Simulation summary

gas-phase reaction Rh(acac)3 → Rh(acac)2 + acac, acac: acetylacetonate by r2SCAN-D4//PBE0-D3(BJ) (remark: not checked against measurements) -> 298 K enthalpy of reaction 308.7 kJ/mol
zinc-blende GaAs in F-43m, interstitial As, charge 0, spin 1/2, about Cs symmetry, nucleus: As with 4 Ga at 2.43 to 2.48 Å, 4.63 Å from the atom with the most spin, mean of 2 alike by r2SCAN on HSE06 geometries (remark: the isotropic part lacks core polarization; in a test radical the isotropic part was over 25% off the all-electron value) -> isotropic part of the ⁷⁵As hyperfine interaction 116 MHz, ⁷⁵As dipolar hyperfine coupling A_dip (A∥ = A_iso + 2A_dip) 12.3 MHz
gas-phase ion-pair formation e⁻ + AlMe(SiH3) → AlMe⁺ + SiH3⁻ + e⁻ by CCSD(T)//ωB97X-D3(BJ) (remark: not checked against measurements) -> thermochemical threshold at 0 K 7.88 eV
reaction cyclo[CH(SiCl)CHCHCHCH]* → (Cp)* + SiCl* on Si/Ti-terminated C54-TiSi2(131) (axes a < b < c) by r2SCAN+rVV10//rev-vdW-DF2 (remark: the same calculation in rev-vdW-DF2 missed its lab check; an earlier saddle may be higher) -> E_TS − E_IS, with the adsorbed reactant as initial state 0.29 eV
Zn solutes at the symmetric Σ3 (111)[11̄0] tilt boundary in bcc Mo, replacing Mo, 5.82 solute atoms per nm² by r2SCAN (remark: the solute changed the boundary's structure) -> minimum Zn-Mo internuclear distance 2.41 angstrom, Bader-analysis charge state of the zinc solute (negative = electrons gained) -0.44 e, grain boundary expansion relative to the clean boundary, measured along the boundary normal -0.22 angstrom
amorphous SiO₂ with 4.1×10¹⁴ OH/cm², reaction O-H* + CCTBA → O-Co2(CO)6(C6H10·H)* (CCTBA = dicobalt hexacarbonyl tert-butylacetylene), 1.45 nm² surface unit cell by r2SCAN+rVV10 (remark: one patch of a glass that a learned potential made; the reference surface relaxed to a lower form; the slab has a lower form) -> QTAIM charge of the reacting O atom at the transition state -1.54 e, QTAIM charge of the reacting H atom at the transition state 0.14 e, QTAIM charge of the reacting C atom at the transition state -0.27 e, QTAIM charge of the reacting Co atom at the transition state 0.77 e
cluster of 4 Ni atoms on a WSe₂ monolayer, minimum-energy piled-up or vertical arrangement by r2SCAN+rVV10 -> shortest Ni-Ni distance in the cluster 2.33 angstrom, shortest distance to a surface Se atom 2.22 angstrom, Σq_Bader over the cluster atoms 0.50 e, net Hirshfeld spin moment of the cluster 0.2 μ_B, metal–support adhesion energy of the whole cluster, with the free cluster held in its adsorbed shape (positive if bound) 4.99 eV
amorphous InGaZnO4 (cooled at 3 K/ps), O atom (bonded to 1 In, 1 Ga and 1 Zn; 3.56 Å from the defect) at interstitial H (charge -1; as a hydroxyl; nearest metals Ga at 2.6 Å, Ga at 2.6 Å, Zn at 3.1 Å, Zn at 3.1 Å and Zn at 3.2 Å) by r2SCAN (remark: such values missed their lab check; a learned potential made the glass; metals trap two of the electrons, and in HSE06 such forms are almost never as stable as charge +1; includes a lasting rearrangement of the glass) -> NQCC C_Q for ¹⁷O -1.68 MHz, EFG asymmetry parameter η 0.69